Computed values

Compound; Symmetry; System; Method; Remark; Result
amorphous SiBCN with 8% H (modelled as Si28B24N54C8H10); -; one H2O molecule, at one cell's lowest site, centred 1.89 Å from the nearest atom of the undisturbed glass, closest contact O to B 1.59 Å; PBE0-D3(BJ) on r²SCAN+rVV10 geometries; "not checked against measurements; the glass is a bond-switching model; for the intact gas, which may also react with the glass"; incorporation energy relative to the isolated gas species (negative if bound) -0.77 eV
[Cu(H3SiO4)(OH)(H2O)3] in water; -; "square pyramidal, doublet, ligand bound by 1 O, protonated at O ×3; ligand, in any protonation state: silicate"; B3LYP-D4/C-PCM with 12 explicit outer waters; -; "average Cu–O(ligand) bond length 1.998 Å; mean bond length ⟨Cu–OH⟩ 1.939 Å; average Cu–Ow bond distance 2.175 Å; number of H-bonds donated to outer-shell waters 7; number of hydrogen bonds donated to the solute by outer-shell water molecules 5"
reaction RuCl2(NH2)(g) → RuCl(NH2)(g) + Cl(g); -; -; ωB97M-V//ωB97X-D3(BJ); not checked against measurements; BDE(0 K) 3.08 eV
CNH2(ads) → NH2(ads) + C(ads) on Si-terminated NbSi2(10-12); -; -; harmonic transition-state theory on rev-vdW-DF2; "this method missed its lab check on barriers; the surface itself rearranges"; "log10 of the forward rate constant in s⁻¹ at 200 °C 1.6; log10 of the forward rate constant in s⁻¹ at 300 °C 3.6; log10 of the forward rate constant in s⁻¹ at 400 °C 5.0"
Al-terminated θ-CuAl2(110) / about 10 Å of melt-quenched TiN / Al-terminated θ-CuAl2(110) junction; -; mean of 3 small samples, listed from the bottom up, close-packed rows parallel; r2SCAN meta-GGA; "this method missed its lab check; a learned potential made the glass"; "lowest unrelaxed work of separation among the cuts 2.34 J/m^2; relaxed work of separation at the weakest rigid cut 1.82 J/m^2"
iridium (Ir); Fm-3m, no. 225; free-standing (111) slab, 0.67 nm thick,, 3 atomic layers, with 7.8 F atoms/nm² adsorbed in an ordered layer on the top face, 300 K, current along [10-1]; r2SCAN meta-GGA; not checked against measurements; "Sharvin conductance per unit width 13.3 G₀/nm; area-specific ballistic conductance G_bal/A 1.54 ×10¹⁵ S/m²; (G_bal/A)/(G_bal/A)_bulk 0.769; electrical conductivity normalized to the bulk value for the same constant relaxation time 0.578; ballistic conductance ratio G/G_clean (same crystallographic direction) 0.733"
hydroxylated wurtzite ZnO(10-10), with 3.0 terminal OH, 3.0 bridging OH and 3.0 H2O per nm²; -; "band of the wag of OH2 bonded to Zn (mixed with the rock of OH2 bonded to Zn; 4 modes per cell), 1.3 nm² cell"; r²SCAN+rVV10; such values missed their lab check in r2SCAN+rVV10; "intensity-weighted mean harmonic frequency 1063 cm^-1; harmonic freq. (deuterated, H → D) 778 cm^-1"
bare W(110) versus amorphous SiO2 with 4.1 OH per nm²; -; "initial uptake of MoOCl4 after the inhibitor 3-hexyne (100 Pa; a full layer wherever it stays), precursor at 10 Pa"; transition-state theory on r²SCAN+rVV10 (no better than guessing on published processes); "this method missed its lab check on sticking probabilities; first steps on ideal surfaces, not a film's selectivity; one patch of a glass that a learned potential made; the limits are for a further step that takes 1 s or no time; the slab has a lower form; this approach missed its lab check on selectivity; uptake on W(110) is rough"; "lower limit of log_10[R_uptake(W(110))/R_uptake(SiO2)] at 250 °C -2.9; lower limit of log_10[R_uptake(W(110))/R_uptake(SiO2)] at 400 °C -5.5; lower limit of log_10[R_uptake(W(110))/R_uptake(SiO2)] at 550 °C -6.9; orders of magnitude by which uptake on W(110) is faster than on SiO2 at 250 °C, upper limit 1.2; orders of magnitude by which uptake on W(110) is faster than on SiO2 at 400 °C, upper limit -0.5; orders of magnitude by which uptake on W(110) is faster than on SiO2 at 550 °C, upper limit -0.4"
gas-phase reaction InCl2(NEtMe) → InCl2 + NEtMe; -; -; r²SCAN-D4//PBE0-D3(BJ); not checked against measurements; BDE_298 204.9 kJ/mol
gas-phase reaction Nb((CH3)3CN)(N(CH3)2)3 → Nb((CH3)3CN)(CH3NCH2)(N(CH3)2) + HN(CH3)2; -; -; r²SCAN-D4//PBE0-D3(BJ); not checked against measurements; 298 K enthalpy of reaction 229.9 kJ/mol
a Ga dangling bond (backed by two Sb and one O) near the interface of Al2O3 on Ga-terminated GaSb(001); -; 0.0 Å into the GaSb from interface 1, the upper cation-terminated (001) face of GaSb against Al2O3; r2SCAN meta-GGA; "one site in one model; shallow levels aren't counted"; "thermodynamically stable charge state for EF at the GaSb valence band maximum 1 e; most stable defect charge when the Fermi energy is at the bottom of the GaSb conduction band -1 e"
β-Si3N4(0001) surface with 6.0 NH2/nm² and 6.0 NH/nm²; -; reaction N-H* + Hf(NEtMe)4 → N-Hf(NEtMe)3* + HNEtMe (first ligand exchange), 1.50 nm² cell; r²SCAN+rVV10; -; "Bader charge of the reacting H atom at the transition state 0.46 e; Bader charge of the reacting Hf atom at the transition state 2.47 e"
amorphous phase of In-Ga-Zn-O with 2:3:1 cation stoichiometry; -; "O atom (neighbours Ga at 1.86 Å (which has 4 O), Ga at 1.91 Å (3 O), In at 2.09 Å (6 O); 3.94 Å from the defect) at an O vacancy holding one H (charge 0; as H on metal; the missing O was bonded to 1 In, 1 Ga and 1 Zn; nearest metals In at 1.9 Å, Zn at 2.1 Å, Ga at 2.3 Å, In at 3.3 Å and In at 3.4 Å)"; r2SCAN meta-GGA; "a learned potential made the glass; it may ionize in a larger cell; this form is never the stable one in HSE06"; "spin-up minus spin-down s-electron count in the atomic PAW sphere 0.006 electrons; p-projected spin density integrated over the atomic PAW sphere 0.041 electrons"
missing O atom near the interface of a HfO2 film on Si(001); -; 1.1 Å into the amorphous HfO2 from interface 1, the upper (001) face of Si against HfO2, total charge +1, reaction: H in the O vacancy → the vacancy + H on a nearby anion; HSE06 hybrid DFT; "one path at one site in one model; not checked against measurements"; forward energy barrier 1.51 eV
one nitrogen atom incorporated on the silicon sublattice of NiSi at 5.0 Å below the Ni/Si-terminated (010) face; -; axes b < a < c; RPBE on rescaled rev-vdW-DF2 geometries; the same calculation in rev-vdW-DF2 missed its lab check on pure metals; ΔE_sub (N from NH3(g) − 3/2 H2(g), Si to Si(s)) 4.02 eV
amorphous In-Ga-Zn oxide (In:Ga:Zn = 2:1:1); -; "In atom (neighbours O at 2.04, 2.11, 2.13, 2.16, 2.17 and 2.54 Å; nearest metal Zn at 3.16 Å; 3.64 Å from the defect) at an O vacancy (charge +2; the missing O was bonded to 1 In and 2 Ga; nearest metals Ga at 2.3 Å, In at 2.5 Å, Ga at 2.6 Å, In at 3.1 Å and In at 3.6 Å)"; LAK on r²SCAN geometries; "such values missed their lab check, which had only other elements; a learned potential made the glass"; "¹¹⁵In C_Q 249 MHz; quadrupolar asymmetry parameter ηQ 0.64"
SiI3CH3(ads) on Si-terminated TiSi2(111), C54 phase; -; -; rev-vdW-DF2; this method missed its lab check on binding energies; "Gibbs adsorption energy within the harmonic approximation at 200 °C and 10 Pa 0.67 eV; Gibbs adsorption energy within the harmonic approximation at 300 °C and 10 Pa 0.93 eV; Gibbs adsorption energy within the harmonic approximation at 400 °C and 10 Pa 1.20 eV"
F/Al(100) with 25.1 F atoms nm⁻² adsorbed on the originally clean surface; -; reaction F(g) → F(surface), 1.27 nm² cell; r²SCAN+rVV10; "this method missed its lab check; a rebuilt layer, which a real surface needn't reach"; coverage-averaged reaction energy, 0 → this coverage -5.87 eV
gaseous HfF2(NMe2)2; -; name: bis(dimethylamido)difluorohafnium; ωB97X-D3(BJ); -; "Hirshfeld charge q(Hf) 0.82 e; Hirshfeld charge on each F atom -0.30 e; lowest Hirshfeld charge on a single dimethylamido ligand -0.12 e; highest Hirshfeld charge on an NMe2 ligand -0.10 e"
hydrogenated amorphous silicon, with 10% H (modelled as H12Si108); -; one HF molecule, at one cell's bottleneck, in a ring of 10 Si atoms, centred 2.02 Å from the nearest atom of the undisturbed glass, closest contact H to Si 2.22 Å; PBE0-D3(BJ) on r²SCAN+rVV10 geometries; "not checked against measurements; a learned potential made the glass; bonds of the glass change; for the intact gas, which may also react with the glass; another electronic state may be lower; one of the path's saddles is unconfirmed, so the barrier may be too low"; "activation energy for permeation, from the gas phase to the top of the easiest path through the glass 2.51 eV; migration energy Em (deepest site to the peak of the lowest-barrier path across the glass) 2.83 eV"
wurtzite ZnO with Be on 8.33% of the cation sites; -; (0001) film at +2% biaxial strain, one quasi-random Zn44Be4O48 cell; r²SCAN+rVV10; -; "average Bader charge of Zn 1.29 e; average Bader charge of Be 1.77 e; average Bader charge of O -1.33 e"
PH3 on p(2×1)-O/Mo(110), 0.5 ML O in threefold hollows; -; coverage 0.89 per nm², intact; RPBE; -; shortest P-Mo bond length between adsorbate and surface 2.55 Å
an adatom of Au on free-standing monolayer 2H-WTe2; -; -; rev-vdW-DF2; such values missed their lab check; "trap level Et − Ev (0/1+) -0.05 eV; trap depth Ec − Et (0/1+) 1.15 eV; (+1/0) transition level referenced to vacuum -4.95 eV; trap level Et − Ev (1-/0) 0.83 eV; trap depth Ec − Et (1-/0) 0.26 eV; (0/-1) transition level referenced to vacuum -4.06 eV"
thermally driven ALD of CoSi2 on (111)-oriented, Si-terminated CoSi2 with Co(MeNC(Me)NMe)2 pulsed first, SiH4 second and H2 third; -; doses: 10 Pa for 2 s then 100 Pa for 10 s then 100 Pa for 10 s, with 5 s purges, Me-amd: N,N'-dimethylacetamidinate; a mean-field microkinetic model on r²SCAN+rVV10//rev-vdW-DF2 (worse than guessing on published processes); "this model missed its lab check; growth from the precursor alone may be false; the precursor already loosens a ligand as it lands; the model has no sink for the precursor's carbon, so any that stays limits growth; the precursor may be bound too weakly, as this method favours another spin; self-limited growth, off the film's composition, with solid C favoured"; "net Co gain per ALD cycle at a substrate temperature of 100 °C 0.47 atoms/nm²; net Si gain per ALD cycle at a substrate temperature of 100 °C 0.47 atoms/nm²"
low quartz (silicon dioxide); -; point defect Pt_{Si}, in its lowest form at each charge; HSE06 hybrid DFT; "the spin is unsure; the supercell may bias an open shell's anisotropy; not checked against measurements"; "strain derivative of the defect formation energy, dE_f/dε, for biaxial tension in the (001) plane, q = +1, EF at the VBM 74 meV/%; strain derivative of the defect formation energy for uniaxial stress along [100] (tensile strain positive), charge state +1, EF at the VBM, minimum over defect orientations -8 meV/%; strain coefficient of the formation energy (tension positive) for uniaxial loading along [100] with free lateral relaxation, most positive over orientations, charge +1, Fermi level at EV 59 meV/%"
Zn-Ta co-doped wurtzite AlN with 33.3% Zn and 16.7% Ta on the cation sites; -; stress-free, one quasi-random Al24Zn16Ta8N48 cell, single domain; r2SCAN meta-GGA; "the same calculation in r2SCAN+rVV10 missed its lab check; linear only in small strains"; "piezoelectric coefficient d33 16.6 pm/V; piezoelectric coefficient d31 -4.8 pm/V; piezoelectric coefficient d15 -2.1 pm/V; film piezoelectric modulus d33,f under substrate clamping, along c 11.94 pm/V"
a free-standing (010) film of 2 cation layers cut from brookite (Pbca) TiO2; -; indexed on a 9.2 × 5.4 × 5.1 Å cell, bare; one-shot HSE06 on r²SCAN+rVV10 orbitals and geometries; "not checked against measurements; the film left that phase as it relaxed, and what it became depends on the search; the k-mesh can miss a band edge"; mean IE of the two faces 9.29 eV
polar Pca2₁ phase of ZrO2 with 12.5 cat.% Al and 12.5 cat.% Nb; -; stress-free, one quasi-random Zr24Al4Nb4O64 cell, lowest unconstrained path found for polarization reversal in 32 formula units; HSE06 on r²SCAN+rVV10 geometries; -; computed band gap (at the transition state) 4.46 eV
Mo-terminated A15 Mo3Al(001) / 8.2 Cl atoms per nm² / AlMo2-terminated A15 Mo3Al(001) junction; -; listed from the bottom up, close-packed rows parallel; r2SCAN meta-GGA; "an idealized interface; a lower structure may exist"; "minimum Cl-Al distance 2.33 Å; minimum Cl-Mo distance 2.38 Å"
Hf6PtAl2; P-62m; r2SCAN structure; r2SCAN meta-GGA; -; "ballistic conductance per unit area across the (0001) plane 0.884 ×10¹⁵ S/m²; ballistic conductance per unit area across the (10-10) plane 0.233 ×10¹⁵ S/m²; ballistic conductance per unit area across the (11-20) plane 0.233 ×10¹⁵ S/m²; ballistic conductance per unit area across the (10-11) plane 0.807 ×10¹⁵ S/m²"
atomic F adsorbed on AlN(0001), with NH2 on three in four of the top Al atoms and NH3 on the rest; -; coverage 1.00 per nm²; HSE06-D3//r²SCAN+rVV10; "not checked against measurements; the slab has an unscreened polarization field"; "E_ads (negative for stable adsorption) -2.04 eV; adsorption energy referenced to half a gas-phase F2 molecule -1.27 eV"
polar Pca2₁ HfO2 with cation-site Y and anion-site F fractions of 12.5% and 6.25% respectively; -; stress-free, one quasi-random Hf28Y4O60F4 cell, single domain, axis 1 the long one and 3 along the polarization as counted from fluorite; DFT-LDA; not checked against measurements; "piezoelectric coefficient e33 -1.23 C/m²; piezoelectric coefficient e31 -0.86 C/m²; piezoelectric coefficient e32 -1.11 C/m²; piezoelectric coefficient e15 -0.07 C/m²; piezoelectric coefficient e24 0.67 C/m²"